Calculated properties

Crystal & Space group & System & Functional & Remark & Incompressibility [GPa] & measured \\
\hline
ZrN & P-62m & - & DFT-PBEsol & - & 223 & ZrN (Fm-3m): bulk modulus 248 GPa \\
LaAgSb & P63/mmc & - & DFT-PBEsol & - & 69 & - \\
SnMg2Te4 & I-42m & - & DFT-PBEsol & - & 20 & - \\
ordered Lu2In0.5Ga0.5N & P-6m2 & - & DFT-PBEsol & - & 105 & - \\
TaMnIrRh & I-4m2 & - & DFT (r2SCAN) & doubtful: it relaxed to a cell whose proportions differ from the given one's by over 8% & 235 & - \\
Mn5Ta4Ti & P4/mmm & - & PET-OMat-S (machine-learned potential) & - & 214 & - \\
MoTiCN & R3m & - & PET-OMAD-S (machine-learned potential) & - & 286 & - \\
SrCrFeP2 & I-4m2 & - & DFT-PBEsol & - & 87 & - \\
AlAg6Co & P4/mmm & - & EAM (force field) & - & 112 & - \\
IrCo3TaNb & R3m & - & MACE-MPA-0 (machine-learned potential) & - & 272 & - \\
MgInSnBi & P4mm & - & SevenNet-l3i5 (machine-learned potential) & - & 43 & - \\
Al4AgCo3 & Im-3m & - & DFT (r2SCAN) & doubtful & 151 & - \\
Rh5Fe & P4/mmm & - & DFT-PBEsol & - & 262 & - \\
PbSn4MgSe6 & P2/m & - & PET-OMat-S (machine-learned potential) & - & 48 & - \\
AgEuTeF & P4/nmm & - & SevenNet-l3i5 (machine-learned potential) & - & 44 & - \\
CrMn7 & I4/mmm & - & DFT (r2SCAN) & doubtful & 122 & - \\
FeSrSb2O6 & R3 & - & DFT-PBEsol & - & 61 & - \\
PdSrH6 & R-3m & - & DFT-PBEsol & - & 38 & - \\
Ni2Fe5 & C2/m & - & MACE-MPA-0 (machine-learned potential) & - & 180 & - \\
ordered RbSbTe0.5Se1.5 & P1 & - & MACE-MPA-0 (machine-learned potential) & - & 12 & - \\
Ga2Al2Sc3N7 & R3m & - & MACE-MPA-0 (machine-learned potential) & - & 220 & - \\
Nb3CrC2N2 & P3m1 & - & PET-OMat-S (machine-learned potential) & - & 255 & - \\
Rh2Ta & Immm & at the lattice parameters of TaPd2 & DFT-PBEsol & - & 230 & - \\
InZrSc5Sn & Amm2 & - & MACE-MPA-0 (machine-learned potential) & - & 65 & - \\